First-principles data

crystal	space group	system	theory	remark	result
regular Si-Si bond near the SiO₂/Si(001) interface (model 2)	-	1.9 Å into the Si from interface 1, total charge 0, reaction: Si-Si + HF → Si-F + H-Si	r2SCAN + transition-state theory with a kT/h prefactor	one path at one site in one model; an end point may not be fully relaxed; the reactants have a lower arrangement; not checked against measurements	common logarithm of the forward rate coefficient in s⁻¹, with zero-point correction, at 125 °C -4.2; common logarithm of the forward rate coefficient in s⁻¹, with zero-point correction, at 400 °C 3.0
amorphous Ga₂O₃	-	O atom (neighbours Ga at 1.81 Å (which has 4 O), Ga at 1.87 Å (5 O), Ga at 2.01 Å (5 O); 2.74 Å from the defect) at an O vacancy with one H 2.1 Å away (charge 0; as H on metal; the missing O was bonded to 2 Ga; the metals nearest to the vacant site are Ga at 1.2 Å, Ga at 2.2 Å, Ga at 3.2 Å, Ga at 3.5 Å and Ga at 3.5 Å)	HSE06 on r2SCAN geometries	a learned potential made the glass; this form is never the stable one in HSE06	s-like net spin within the atom's PAW radius 0.004 electrons; p-orbital spin population in the atom's PAW sphere 0.025 electrons
zinc-blende boron nitride	-	interstitial vanadium diffusion, path: the lowest for long-range travel, charge +2	GGA-PBEsol	a change of spin could lower the barrier; not checked against measurements	migration energy 1.96 eV
amorphous In-Zn mixed oxide with a molar In-to-Zn ratio of 5:1	-	O atom (bonded to 3 In; to 4 In without the defect; 3.45 Å from the defect) at an O vacancy holding one H (charge +1; as H on metal; the missing O was bonded to 2 In and 1 Zn; nearest metals Zn at 1.9 Å, In at 2.2 Å, In at 2.5 Å, Zn at 3.2 Å and In at 3.2 Å)	r²SCAN	such values missed their lab check; a learned potential made the glass	¹⁷O QCC (C_Q) 4.61 MHz; asymmetry parameter η of the electric field gradient tensor 0.21
missing O atom near the interface of a GeO₂ film on Ge(110)	-	within a-GeO₂, 3.3 Å beyond interface 1, first shell of 2 Ge	HSE	one site in one model; shallow levels aren't counted	q for all EF within the Ge band gap 0.00 e
intermediate of the gas-phase protolysis WH2Cp2 + PH3 → WH2(PH2)Cp + CpH	-	singlet, W–C not yet broken, W–P already formed, no other reacting bond present	ωB97X-D3(BJ)	-	entropy relative to the separated reactants at 298 K and 1 bar -140.2 J/(mol K); r_W–H (extra reactant–reactant bond) 1.70 Å; W-H Mayer bond order (extra bond between the reactants) 0.87; sum of Hirshfeld charges on the atoms of the first reactant 0.24 e
a-GeSe₂	-	one CO2 molecule, at one supercell's bottleneck, with a closest O–Se contact of 3.00 Å and its centre 2.28 Å from the nearest atom of the empty host	PBE0-D3(BJ) on r2SCAN+rVV10 geometries	not checked against measurements; a learned potential made the glass	permeation barrier (highest point on the lowest-barrier path through the glass, relative to the free gas) 0.37 eV; diffusion barrier (highest point on the lowest-barrier path through the glass, relative to the lowest-energy site) 0.78 eV
bixbyite yttrium oxide	-	(Ca(Y)–N(O)) defect complex, charge +2, spin 1, on the Y site with 6 O at a mean 2.28 Å, about C1 symmetry, nucleus: Y with 6 O at 2.16 to 2.63 Å, 3.4 Å from the atom with the most spin	HSE	the isotropic part lacks core polarization	⁸⁹Y hyperfine A-tensor eigenvalue of smallest magnitude -1.77 MHz; intermediate-magnitude principal value of the ⁸⁹Y hyperfine tensor -1.78 MHz; largest-magnitude principal value of the ⁸⁹Y hyperfine tensor -3.51 MHz
copper dialuminide	I4/mcm	free-standing (100) slab, 1.1 nm thick,, 11 atomic layers, Al termination on both faces, as-cut d12 = 1.09 Å to the subsurface Al layer, ordered N overlayer on the top face, coverage 3.5 atoms nm⁻²	r²SCAN	this method missed its lab check on elements' work functions; partly reconstructed from the ideal cut	mean work function φ (upper and lower surfaces) 4.15 eV
surface reaction CH₃CCHC(CH₂)O_ads → CH₂C(O)CHC_ads + CH₃_ads on Ni₂Al₃(101̄1), Al termination	-	-	harmonic transition-state theory on r2SCAN+rVV10//rev-vdW-DF2	the same calculation in rev-vdW-DF2 missed its lab check on barriers	log10 k_fwd (s⁻¹) at 200 °C 3.4; log10 k_fwd (s⁻¹) at 300 °C 5.2; log10 k_fwd (s⁻¹) at 400 °C 6.4; base-10 logarithm of the per-site reverse rate constant in s⁻¹ at 300 °C and unit coverages -4.8
elementary step Si₃H₈* → SiH₃SiH₂SiH₂* + H* on the F-precovered (10.1 per nm²) Si-terminated RhSi(011) surface of MnP type, axes b < a < c	-	supercell area of 1.58 nm²	rev-vdW-DF2	this method missed its lab check on clean surfaces' barriers; the surface itself rearranges; the layer rearranges into a lower form than its reference; the layer has a lower arrangement that the search missed; counts from the reactant's rearranged layer; may include a further rebuilding of the surface; a lower path, on which other bonds change too, may exist; the barrier may be too low, as DFT didn't follow the whole path; DFT didn't follow the whole path	Ea from the adsorbed reactant 0.21 eV
second transition state in the aqueous cleavage of the W-O bond of WO2(OH)-OWO2OH (a cluster model of WO3) by two HF	-	3 further explicit waters, etchant at 1 mol/L, its parts already together, a path on which the metal first binds the new group; at this point: H transfer	ωB97M-V/SMD//B3LYP-D4	-	W-O Wiberg bond order (bond to the leaving group) 0.59; IAO charge on the central W atom 2.11 e; leaving-oxygen IAO charge -0.81 e